Computed values

| Compound | Space group | System | Method | Result |
|---|---|---|---|---|
| BaAg2Ge3 | #191 | - | DFT-PBEsol | B0 67 GPa |
| W2Mo | #123 | - | DFT-PBEsol | volume per atom 15.6 Å³/atom |
| YZn2Ga2 | #139 | P = 1.5 GPa | DFT-PBEsol | minimum optical phonon frequency ω_min at the Γ point (imaginary modes negative) 78.86 cm-1 |
| BeHg3S4 | I-42m | - | PET-OMAD-S (machine-learned potential) | B0 66 GPa |